## HfZr2TiN4 [C2/m], +2% uniaxial strain along [001], other dimensions held
vdW-DF-cx results
density of electronic states g(E) within roughly 0.2 eV on either side of the Fermi level: 0.378 states/eV per atom

## Sr2ScReO6 [Fm-3m], +2.25% biaxial strain in the (001) plane, other dimensions held
GGA-PBEsol results
density of electronic states g(E) within roughly 0.2 eV on either side of the Fermi level: 0.439 states/eV per atom
strain energy: 15.13 meV atom⁻¹
average in-plane stress (tensile positive): 8.269 GPa

## titanium molybdenum nitride (TiMoN) [P3m1]
GGA-PBEsol results
density of electronic states g(E) within roughly 0.2 eV on either side of the Fermi level: 0.398 states/eV per atom
average electron speed at the Fermi level: 4.988 10⁵ m/s
Hill-averaged shear modulus G_H: 132.3 GPa
polycrystalline Young's modulus (Hill): 336.4 GPa
elastic constant C11: 458.7 GPa
elastic constant C12: 107.9 GPa

## manganese oxide (MnO) [P42/mmc]
DFT-LDA results
remark: not the ground state
density of electronic states g(E) within roughly 0.2 eV on either side of the Fermi level: 0.867 states/eV per atom
average electron speed at the Fermi level: 2.020 10⁵ m/s
spin polarization near E_F: -61.24 %
largest on-site spin moment: 2.680 Bohr magnetons
experiment: MnO (Fm-3m): ordered moment 4.58 μB (for Mn)

## MnFePd6 [P4/mmm], -1.5% biaxial strain in the (001) plane
RPBE results
density of electronic states g(E) within roughly 0.2 eV on either side of the Fermi level: 0.666 states/eV per atom
spin polarization near E_F: -24.11 %
largest on-site spin moment: 4.007 Bohr magnetons

## GeSi3Ta2W2 [Pmm2]
DFT-LDA results
density of electronic states g(E) within roughly 0.2 eV on either side of the Fermi level: 0.532 states/eV per atom

## In4AsSb3 [Cmmm]
GGA-PBEsol results
density of electronic states g(E) within roughly 0.2 eV on either side of the Fermi level: 0.524 states/eV per atom

## TiMoN2 [P63/mmc], +1% biaxial strain in the (0001) plane
GGA-PBEsol results
density of electronic states g(E) within roughly 0.2 eV on either side of the Fermi level: 0.606 states/eV per atom
strain energy: 3.863 meV atom⁻¹
average in-plane stress (tensile positive): 6.556 GPa

## NiAs-type NbS, (0001)-plane biaxial strain: +1%
r2SCAN meta-GGA results
density of electronic states g(E) within roughly 0.2 eV on either side of the Fermi level: 0.650 states/eV per atom
average electron speed at the Fermi level: 5.367 10⁵ m/s
strain energy: 2.211 meV atom⁻¹
average in-plane stress (tensile positive): 2.768 GPa

## Se4Sn3Te2 [P-3m1], (0001)-plane biaxial strain: +1%
PBE+D3(BJ) results
remark: doubtful: the k-mesh, or the interpolation on it, may be too coarse
density of electronic states g(E) within roughly 0.2 eV on either side of the Fermi level: 0.274 states/eV per atom

## intermetallic MoIr [Pm-3m]
r2SCAN meta-GGA results
density of electronic states g(E) within roughly 0.2 eV on either side of the Fermi level: 1.821 states/eV per atom
average electron speed at the Fermi level: 4.230 10⁵ m/s
energy per atom referenced to the P-3m1 structure: 228.4 meV atom⁻¹

## tantalum niobium nitride (TaNb3N4) [P-6m2], uniaxial [0001] strain of +1.5%, laterally clamped
GGA-PBEsol results
density of electronic states g(E) within roughly 0.2 eV on either side of the Fermi level: 0.081 states/eV per atom
strain energy: 5.753 meV atom⁻¹
uniaxial stress σ (positive in tension): 11.77 GPa

## strontium platinum arsenide (SrPt2As2) [P4/nmm], (100)-plane biaxial strain: -0.8%
WC results
density of electronic states g(E) within roughly 0.2 eV on either side of the Fermi level: 0.558 states/eV per atom

## hafnium tantalum carbide (Hf2TaC3) [P-3m1]
DFT-LDA results
density of electronic states g(E) within roughly 0.2 eV on either side of the Fermi level: 0.233 states/eV per atom

## tantalum platinum sulfide (TaPtS4) [P2/m]
r2SCAN meta-GGA results
density of electronic states g(E) within roughly 0.2 eV on either side of the Fermi level: 0.570 states/eV per atom

## GeO2Zn [P-4m2], using the CdZnO2 cell parameters
revTPSS results
remark: doubtful
density of electronic states g(E) within roughly 0.2 eV on either side of the Fermi level: 0.029 states/eV per atom